## Ga2Au4Y3 (C2/m)
r²SCAN results
nearest-neighbour Au–Ga distance: 2.56 Å
nearest-neighbour Y–Au distance: 3.04 Å

## W5Nb (Cmmm)
r²SCAN results
smallest tungsten–tungsten separation d_min: 2.74 Å
nearest-neighbour Nb–W distance: 2.77 Å

## ordered Ba0.8Sr0.2FeO3 (P4/mmm)
r2SCAN+U results
nearest-neighbour Fe–O distance: 1.90 Å
nearest-neighbour Sr–O distance: 2.70 Å
nearest-neighbour Ba–O distance: 2.79 Å

## Sc4Ru5Al (P4/mmm)
r²SCAN results
nearest-neighbour Ru–Al distance: 2.64 Å
nearest-neighbour Sc–Ru distance: 2.75 Å

## Mn2NdBaO6 (P4/mmm)
r2SCAN+U results
nearest-neighbour Mn–O distance: 1.92 Å
nearest-neighbour Nd–O distance: 2.63 Å
nearest-neighbour Ba–O distance: 2.75 Å

## CrMnTlCl6 (P312)
r2SCAN+U+rVV10 results
nearest-neighbour Cr–Cl distance: 2.36 Å
nearest-neighbour Mn–Cl distance: 2.53 Å
nearest-neighbour Tl–Cl distance: 3.14 Å

## SrHfNi10 (Pmmm)
r²SCAN results
smallest nickel–nickel separation d_min: 2.33 Å
nearest-neighbour Hf–Ni distance: 2.64 Å
nearest-neighbour Sr–Ni distance: 2.88 Å

## ZnSrOSe (Cmc2_1)
r²SCAN results
nearest-neighbour Zn–O distance: 1.93 Å
nearest-neighbour Sr–O distance: 2.43 Å
nearest-neighbour Zn–Se distance: 2.52 Å

## AlPd2La2 (Immm)
r²SCAN results
nearest-neighbour Pd–Al distance: 2.70 Å
nearest-neighbour La–Pd distance: 3.04 Å

## LaBO3 (P-1)
r²SCAN results
nearest-neighbour B–O distance: 1.36 Å
nearest-neighbour La–O distance: 2.37 Å

## Cu2Si (Immm)
r²SCAN results
nearest-neighbour Cu–Si distance: 2.46 Å

## ThCr2Si2-type SrCo2Si2 (I4/mmm)
r²SCAN results
nearest-neighbour Co–Si distance: 2.24 Å
nearest-neighbour Sr–Si distance: 3.20 Å

## WV2Si6 (C222)
r²SCAN results
smallest silicon–silicon separation d_min: 2.44 Å
nearest-neighbour V–Si distance: 2.48 Å
nearest-neighbour W–Si distance: 2.55 Å

## ZrCr2CsO8 (P-3m1)
r2SCAN+U results
nearest-neighbour Cr–O distance: 1.60 Å
nearest-neighbour Zr–O distance: 2.08 Å
nearest-neighbour Cs–O distance: 3.31 Å

## Na4KGeAs3 (Pnma)
r2SCAN+rVV10 results
nearest-neighbour Ge–As distance: 2.33 Å
nearest-neighbour Na–As distance: 2.91 Å
nearest-neighbour K–As distance: 3.34 Å

## CrCoMg30O32 (P4/mmm)
r2SCAN+U results
nearest-neighbour Mg–O distance: 1.99 Å
nearest-neighbour Cr–O distance: 2.02 Å
nearest-neighbour Co–O distance: 2.20 Å

## KCaPdF6 (Imma)
r²SCAN results
nearest-neighbour Pd–F distance: 1.95 Å
nearest-neighbour Ca–F distance: 2.21 Å
nearest-neighbour K–F distance: 2.78 Å

## Bi5Sr8I (I-4)
r2SCAN+rVV10 results
nearest-neighbour Sr–Bi distance: 3.31 Å
nearest-neighbour Sr–I distance: 3.49 Å

## Ta4GaSiC2 (P-6m2)
r²SCAN results
nearest-neighbour Ta–C distance: 2.18 Å
nearest-neighbour Ta–Si distance: 2.63 Å
nearest-neighbour Ta–Ga distance: 2.80 Å

## Ru5TaTi4 (P4/mmm)
r²SCAN results
nearest-neighbour Ti–Ru distance: 2.64 Å
nearest-neighbour Ta–Ru distance: 2.70 Å

## C14H13O5P (P-1)
r2SCAN+rVV10 results
nearest-neighbour H–O distance: 1.01 Å
nearest-neighbour C–H distance: 1.08 Å
nearest-neighbour C–O distance: 1.23 Å
smallest carbon–carbon separation d_min: 1.38 Å
nearest-neighbour P–O distance: 1.51 Å

## C10H6Cd2O10 (C2/c)
r2SCAN+rVV10 results
nearest-neighbour H–O distance: 0.98 Å
nearest-neighbour H–C distance: 1.08 Å
nearest-neighbour C–O distance: 1.26 Å
smallest carbon–carbon separation d_min: 1.38 Å
nearest-neighbour Cd–O distance: 2.26 Å

## CoScGe (Pnma)
r²SCAN results
nearest-neighbour Co–Ge distance: 2.38 Å
nearest-neighbour Sc–Co distance: 2.70 Å

## CrMn2Se3S (Cm)
r²SCAN results
nearest-neighbour Cr–S distance: 2.39 Å
nearest-neighbour Mn–S distance: 2.42 Å
nearest-neighbour Cr–Se distance: 2.51 Å